When C(Si)–Bi(Si) in diamond cubic Si (charge 0, spin 1/2, about C3v symmetry, nucleus: Si with 4 Si at 2.35 to 2.36 Å, 3.45 Å from the atom with the most spin, mean of 3 alike) is calculated with PBEsol on HSE06 geometries (remark: the isotropic part lacks core polarization), the Si-29 contact hyperfine constant is -10.0 MHz and the silicon-29 dipolar hyperfine coupling constant (A∥ − A_iso)/2 is -0.69 MHz.
When Ga(Si)–Cl(C) in 4H-SiC (4H polytype, charge +1, spin 1/2, on the hexagonal site of C and the hexagonal site of Si, about Cs symmetry, nucleus: Si with 4 C at 1.87 to 1.90 Å, 3.15 Å from the atom with the most spin, mean of 2 alike) is calculated with r2SCAN on HSE06 geometries (remark: the isotropic part lacks core polarization), the Si-29 contact hyperfine constant is -23.7 MHz and the silicon-29 dipolar hyperfine coupling constant (A∥ − A_iso)/2 is -1.55 MHz.